[rev-vdW-DF2] bare θ-TaN(0001), Ta termination, ordered monolayer of the carboxylic acid C19H38O2 (R-COOH → RCOO* + ½ H2, R = octadecyl), 5.38 molecules per nm², 2 per cell (remark: not checked against measurements; the uncoated surface has a lower, rebuilt form; a carboxylate has bent over, and binds through its carbon too): ΔE_rxn per molecule (vs uncoated surface + gas, negative if favourable) = -4.24 eV, reaction energy per unit area relative to the uncoated surface and gas-phase molecules (negative = favorable) = -22.8 eV/nm²